## In2SiGeO7 in P21
PBEsol results
B0: 135 GPa